At the transition-state theory on optB88-vdW//r2SCAN+rVV10 (no better than guessing on published processes) level, the initial uptake of HfCl4 after the inhibitor acetic acid (100 Pa; a full layer wherever it stays) on clean Cu(111) surface versus an a-SiO2 surface with 4.1 OH groups per nm² (10 Pa precursor partial pressure) (remark: r2SCAN+rVV10 missed its lab check on sticking probabilities; first steps on ideal surfaces, not a film's selectivity; one patch of a glass that a learned potential made; the limits are for a further step that takes 1 s or no time; the slab has a lower form; this approach missed its lab check on selectivity; uptake on Cu(111) is rough; uptake on SiO2 may be too low) shows a lower limit of log10 of the uptake rate on Cu(111) over that on SiO2 (150 °C) of 0.0 and a upper limit of log10 of the uptake rate on Cu(111) over that on SiO2 (150 °C) of 2.3.